Simulation summary

Sr3Pd2 (02-21) [R-3, No. 148] was studied in r²SCAN+rVV10, where its electron work function equals 2.47 eV.
Within DFT (r2SCAN), the (111) surface of Fe5Pd7 [P4/mmm] is found to have an electron work function of 4.34 eV.
La2Pd4GaGe3 (112) [P-4m2, No. 115] was studied in DFT (r2SCAN), where its electron work function equals 3.77 eV.
The (103) surface of YMoN2 [Pnma] was studied in DFT (r2SCAN), where its electron work function equals 3.77 eV.
Within DFT (r2SCAN), the (105) surface of Ta2Mo [I4/mmm] is found to have an electron work function of 4.33 eV.
Within DFT (r2SCAN), the (101) surface of Sc5Se5S [C2/m] is found to have an electron work function of 3.40 eV.
Within r²SCAN+rVV10, the (112) surface of CaLa2Sb2 [I4/mmm] is found to have an electron work function of 3.22 eV.
TlLaI (001) [P4/nmm, No. 129] was studied in r²SCAN+rVV10, where its electron work function equals 3.50 eV.
Within DFT (r2SCAN), Nb5GaB2 (112) [I4/mcm, No. 140] is found to have an electron work function of 3.31 eV.
Tm2CdGe2 (100) [P4/mbm, No. 127] was studied in DFT (r2SCAN), where its electron work function equals 4.12 eV.
Within DFT-PBEsol, CaAuGa (210) [Pnma, No. 62] is found to have an electron work function of 3.39 eV.
Within DFT (r2SCAN), the (10-12) surface of Cr3GaC2 [P63/mmc] is found to have an electron work function of 4.28 eV.
Within DFT (r2SCAN), HfGaGe (021) [Cmcm, No. 63] is found to have an electron work function of 4.17 eV.
Within DFT (r2SCAN), KCuScTe3 (130) [Cmcm, No. 63] is found to have an electron work function of 4.78 eV.
LaAu2Al3 (11-21) [P6/mmm, No. 191] was studied in DFT (r2SCAN), where its electron work function equals 4.10 eV.
MoCr2 (210) [Fd-3m, No. 227] (NSP calculation) was studied in r²SCAN+rVV10, where its electron work function equals 4.31 eV.